Simulation summary

Compound; System; Method; Remark; Result
amorphous-phase In2O3; O atom (of those within 4 Å) whose 1s level changes most at an O vacancy (charge +2); r2SCAN with half a core hole; "such values missed their lab check; a learned potential made the glass; some sites aren't minima in HSE06; some sites include a lasting rearrangement of the glass"; "mean O K-edge XAS centroid shift over 29 sites, relative to the same atom in the defect-free structure -0.12 eV; shift of the intensity-weighted mean energy of the oxygen K-edge absorption from the same atom's defect-free value, minimum over 29 sites -0.71 eV; defect-induced shift of the O K-edge XAS centroid for the same atom (highest of 29 sites) 0.31 eV; site-to-site variation in the centroid shift of the oxygen K-edge absorption spectrum (1σ, 29 sites) 0.26 eV; shift of the O K-edge absorption centroid relative to the same atom without the defect, mean over the 17 sites bonded to 3 In -0.09 eV; shift of the O K-edge absorption centroid relative to the same atom without the defect, mean over the 11 sites bonded to 4 In -0.16 eV"
amorphous oxide with a metal composition of In:Ga:Zn = 1:3:6; O atom (of those within 4 Å) whose 1s level changes most at an O vacancy (charge +2); LAK with a full core hole on r2SCAN geometries; "such values missed their lab check; a learned potential made the glass; some sites aren't minima in HSE06; most sites include a lasting rearrangement of the glass"; "mean O K-edge XAS centroid shift over 37 sites, relative to the same atom in the defect-free structure -0.09 eV; shift of the intensity-weighted mean energy of the oxygen K-edge absorption from the same atom's defect-free value, minimum over 37 sites -0.76 eV; defect-induced shift of the O K-edge XAS centroid for the same atom (highest of 37 sites) 0.39 eV; site-to-site variation in the centroid shift of the oxygen K-edge absorption spectrum (1σ, 37 sites) 0.26 eV; O K-edge absorption centroid shift relative to the same atom without the defect, averaged over the 4 sites coordinated by 2 Ga and 1 Zn -0.11 eV; O K-edge absorption centroid shift relative to the same atom without the defect, averaged over the 3 sites coordinated by 2 Ga and 2 Zn -0.41 eV"